Calculated properties

silicon carbide (space group P6_3mc, no. 186), Cr substituting for Si at the Si core of an intrinsic (vacancy-type) Frank partial, 4H polytype, b = 1/4[0001], line direction ⟨11-20⟩, fault plane (0001), lowest-energy core found, one defect every 12.3 Å along the line / r2SCAN (remark: this method missed its lab check in Si) / defect–dislocation interaction energy, attraction counted as positive, Fermi energy 0.57 eV above the valence band edge 1.15 eV / defect–dislocation interaction energy, attraction counted as positive, Fermi energy 1.74 eV above the valence band edge 1.69 eV
silicon (space group Fd-3m, no. 227), vanadium replacing silicon at the Shockley partial of 90° character, Burgers vector 1/6⟨112⟩, line along ⟨110⟩, glide plane (111), core structure: glide set, with the single-period reconstruction, one defect per 15.4 Å of line / dielectric-dependent r2SCAN hybrid on r2SCAN geometries (remark: the same calculation in r2SCAN missed its lab check; the clean core has a lower form, which was corrected for) / Eb to the dislocation (Eb > 0 attractive), EF at midgap, q_core = 0, q_bulk = -1 1.10 eV
gallium arsenide (space group F-43m, no. 216), C dopant on the Ga sublattice at the As-core Lomer dislocation (pure edge), Burgers vector 1/2⟨110⟩, line along ⟨110⟩, glide plane (001), core structure: 5/7 ring, one defect per 16.0 Å of line / r2SCAN (remark: this method missed its lab check in Si; the clean dislocation would itself be charged; includes the potential of a charged line, which depends on the cell; the crystal between the cell's cores is strongly sheared) / defect–dislocation interaction energy at defect charge q = +1, with attraction counted as positive 1.14 eV